* α-Ga2O3 (R-3c), interstitial F, charge -1, no free-carrier scattering, averaged over directions: r2SCAN + T-matrix and Boltzmann transport (remark: this method missed its lab check on dopants that give free carriers; the defect's scattering is probably a little low) lattice thermal conductivity at 300 K for a defect concentration of 1 × 10¹⁷ cm⁻³ 16.3 W/(m K), lattice thermal conductivity κL (300 K, 1e18 defects/cm³) 16.3 W/(m K), lattice heat conductivity for 1 × 10¹⁹ defects per cubic centimeter at 300 K 16.2 W/(m K), lattice thermal conductivity at 300 K for a defect concentration of 1 × 10²⁰ cm⁻³ 15.2 W/(m K), lattice thermal conductivity at 300 K for a defect concentration of 1 × 10²¹ cm⁻³ 10.8 W/(m K)
* 4H-SiC, yttrium-on-silicon substitution, orientation-averaged, quasicubic silicon position in the 4H lattice, uncharged, 1 unpaired e⁻, defect conc. 1 x 10^20 cm^-3: r2SCAN + T-matrix and Boltzmann transport (remark: this method missed its lab check; leaves out scattering by the defect's spin or reorientation; rough, as its electronic state depends on the k-points) κph at 300 K for a 20 nm phonon-boundary scattering length 24.3 W/(m K), κph at 300 K for a 100 nm phonon-boundary scattering length 49.5 W/(m K), κph at 300 K for a 1000 nm phonon-boundary scattering length 75.7 W/(m K)
* ZnInGaO4 (#160), indium monovacancy (V_In), ordered model, q = -3, n_def = 1×10²⁰ cm⁻³, without phonon-carrier scattering: r2SCAN + T-matrix and Boltzmann transport (remark: this method missed its lab check on dopants that give free carriers; the defect's scattering is probably a little low; the real, disordered material conducts heat much less well; a lower structure may have been missed; this charge state may not be the stable one) phonon thermal conductivity parallel to the c-axis at T = 300 K 13.1 W/(m K)
* diamond (C), substitutional beryllium, defect conc. 1E20/cm3, q = +1, 3 unpaired e⁻, excl. free-carrier scattering: r2SCAN + T-matrix and Boltzmann transport (remark: this method missed its lab check on dopants that give free carriers; leaves out scattering by the defect's spin or reorientation) LTC at 300 K with the defect modelled solely by its mass difference ΔM 2170 W/(m K), κL (300 K, defect IFC perturbation only) 845 W/(m K)
* ZnO, molybdenum-on-zinc substitution, charge state +3, 1 unpaired electron, free-carrier scattering neglected, directionally averaged: r2SCAN + T-matrix and Boltzmann transport (remark: this method missed its lab check on dopants that give free carriers; the defect's scattering is probably a little low; leaves out scattering by the defect's spin or reorientation) lattice thermal conductivity at 300 K for a defect concentration of 1 × 10¹⁷ cm⁻³ 47.9 W/(m K), lattice thermal conductivity κL (300 K, 1e18 defects/cm³) 46.8 W/(m K), lattice heat conductivity for 1 × 10¹⁹ defects per cubic centimeter at 300 K 40.1 W/(m K), lattice thermal conductivity at 300 K for a defect concentration of 1 × 10²⁰ cm⁻³ 22.2 W/(m K), lattice thermal conductivity at 300 K for a defect concentration of 1 × 10²¹ cm⁻³ 7.58 W/(m K)
* wurtzite GaN (P63mc), Mn on Ga's site, charge +2, 2 unpaired electrons, no free-carrier scattering, 1e20 defects/cm³, averaged over directions: PBEsol (partly with r2SCAN force constants) + T-matrix and Boltzmann transport (remark: the same calculation in r2SCAN missed its lab check on dopants that give free carriers; the defect's scattering is probably a little low; leaves out scattering by the defect's spin or reorientation; the change in the bonds probably reaches beyond the atoms calculated; from a small supercell, whose images affect the defect strongly) κL (300 K, defect IFC perturbation only) 149 W/(m K)